Computed values

| formula | system | method | remark | Si 2p3/2 core-level binding energy (CLBE, from the surface's pre-adsorption vacuum level, aligned to one measured peak) [eV] | Si 2p3/2 chemical shift referenced to the substrate's own Si 2p3/2 line [eV] |
|---|---|---|---|---|---|
| OH-terminated amorphous SiO2 (4.1 OH nm⁻²) | Si atom (in C4H13N2Si; bonded to H and 2 N, and to O of the surface) of the adsorbed product of the step O-H* + SiH(NMe2)3 → O-SiH(NMe2)2* + HNMe2, adsorbed at an areal density of 0.69/nm² | HSE06 ΔSCF on r2SCAN+rVV10 geometries | its lab check passed, but had no case like this; one small patch, and a learned potential made the glass; the surface is metastable, as it has a lower form; the product may have lower forms | 107.30 | -1.61 |
| (2×1)-reconstructed Si(100) surface with one Si–OH and one Si–H per dimer, all Si–OH on the same side of the row | surface Si atom (bonded to H and 2 Si, and to O of the adsorbate; 1.0 Å below the adsorbate-free surface's top heavy atom) beside reacted RuO4 (split into O2Ru (on Si) and 2 × O (on Si)), adsorbed at an areal density of 0.85/nm² | PBEsol ΔSCF on r2SCAN+rVV10 geometries | its lab check passed, but had no case like this; other products may be lower | 104.65 | 0.94 |